{"formula": "Sr3Rh7B2", "sg": "R-3m", "xc": "r2SCAN", "mean Bader charge (Sr) [e]": 1.30, "mean Bader charge (Rh) [e]": -0.57, "mean Bader charge (B) [e]": 0.05}
{"formula": "La3Pt2Ga4", "sg": "C2/m, monoclinic", "xc": "r2SCAN", "unscreened plasma energy of free electrons [eV]": 2.68, "least unscreened plasma energy over polarisations [eV]": 1.89, "lowest plasmon [eV]": 12.93, "plasmonic quality −ε1/ε2 at 633 nm": 0.13, "sunlight absorbed by an opaque piece [%]": 43, "daylight through a 10 nm film [%]": 26}
{"formula": "KNF5", "sg": "C2/m", "xc": "r²SCAN+rVV10", "gap slope with pressure [meV/GPa]": -65.1, "calculated gap slope with log volume [eV]": 0.77, "calculated least direct gap slope with log volume [eV]": 0.88, "log moment slope with log volume": 0.00, "hydrostatic bulk modulus [GPa]": 11.8}
{"formula": "Sr2MgAu", "sg": "Amm2, orthorhombic", "xc": "r2SCAN", "resistivity times mean free path along worst axis [×10⁻¹⁶ Ω m²]": 31.3}